Calculated properties

With rev-vdW-DF2//r2SCAN+rVV10, we obtain for the reaction HfCp(NMe2)3 → Hf(C5H5)(NMe2)2* + NMe2* (HfCp(NMe2)3 = (cyclopentadienyl)tris(dimethylamido)hafnium) at a full inhibitor layer of butyltrihydroxysilane (bound by Si(nBu)(OH)3 → SiC4H11O3* + ½ H2; 5.1 per nm²) on bare Ru(0001) (1.57 nm² cell) (remark: not checked against measurements; a surface atom is drawn up, over an unknown barrier; from a constrained structure, not a true saddle) a transition-state energy referenced to the reactants at infinite separation of 5.31 eV, a ΔE‡ (from the adsorbed state) of 5.96 eV and a change in transition-state energy on inhibition, inhibited minus uninhibited, most favourable site on each surface of 7.09 eV. With optB88-vdW//r2SCAN+rVV10, we obtain for the reaction O-H* + Ru(cymene)(chd) → O-Ru(chd)(cymene·H)* (Ru(cymene)(chd) = (1,3-cyclohexadiene)(p-cymene)ruthenium) on TiN(111) capped by 1 ML O in the next-layer N positions, with one in three O bearing H (0.93 nm² periodic slab model) (remark: r2SCAN+rVV10 missed its lab check on barriers; crowded by its periodic images; from a constrained structure, not a true saddle) a ΔE‡ (from the adsorbed state) of 1.20 eV. With optB88-vdW//r2SCAN+rVV10, we obtain for the reaction [C7H17NO2Si]H* + Hf(NMe2)4 → [C7H17NO2Si]Hf(NMe2)3* + HNMe2 (Hf(NMe2)4 = tetrakis(dimethylamido)hafnium) at a full inhibitor layer of (3-aminopropyl)triethoxysilane (bound by APTES + H* → SiC7H18NO2* + C2H6O; 1.7 per nm²) on amorphous HfO2 with 6.7 OH per nm² (1.19 nm² cell) (remark: not checked against measurements; one patch of a glass that a learned potential made) a transition-state energy referenced to the reactants at infinite separation of -0.40 eV, a ΔE‡ (from the adsorbed state) of 0.80 eV, a reaction energy with the products still adsorbed, referenced to the separated reactants of -1.02 eV and an overall reaction energy, separated reactants to separated products of -0.50 eV. With transition-state theory on rev-vdW-DF2//r2SCAN+rVV10, we obtain for the reaction [C4H9S]* + AlCl3 → Cl* + [C4H9S]AlCl2* at a full inhibitor layer of butanethiol (bound by BuSH → C4H9S* + ½ H2; 6.1 per nm²), less one molecule per cell, on clean W(110) surface (1.48 nm² periodic slab, gas held at 10 Pa) (remark: not checked against measurements; from a constrained structure, not a true saddle; the reference layer relaxed to a lower form; the top may be a constrained point on the way into the layer; with estimated vibrations) an Arrhenius activation energy for reaction from the adsorbed state (250 °C) of 0.60 eV, a lg(k/s⁻¹) for the reaction starting from the adsorbed state, 250 °C of 6.3 and a log10 of the reactive sticking probability at 250 °C of -6.9. Calculations on dicarbonyl(cyclopentadienyl)cobalt adsorbed on a full inhibitor layer of bis(dimethylamino)dimethylsilane (bound by SiMe2(NMe2)2 + H* → SiC4H12N* + C2H7N; 2.1 per nm²), less one molecule per cell, on amorphous SiO2 surface bearing 4.1 OH groups per nm² (1.45 nm² periodic slab model) with ωB97M-V//r2SCAN+rVV10 (remark: not checked against measurements; one patch of a glass that a learned potential made; the reference layer relaxed to a lower form; the slab has a lower form) yield a molecular adsorption energy (negative if bound) of -0.72 eV. With transition-state theory on r2SCAN+rVV10, we obtain for the reaction Ru(acac)2(CO)2 → Ru(acac)(CO)2* + acac* (Ru(acac)2(CO)2 = bis(acetylacetonato)dicarbonylruthenium) at a full inhibitor layer of butanethiol (bound by BuSH → C4H9S* + ½ H2; 6.1 per nm²) on bare Cu(111) (1.48 nm² cell, gas at 10 Pa) (remark: not checked against measurements; a surface atom is drawn up, over an unknown barrier; from a constrained structure, not a true saddle; its electronic state is in doubt; with estimated vibrations) an Arrhenius activation energy for reaction from the adsorbed state (250 °C) of 2.93 eV, a log10 of the pre-exponential factor for the reaction from the adsorbed state in s⁻¹ at 250 °C of 12.8, a lg(k/s⁻¹) for the reaction starting from the adsorbed state, 250 °C of -15.4 and a log10 of the reactive sticking probability at 250 °C of -31.3.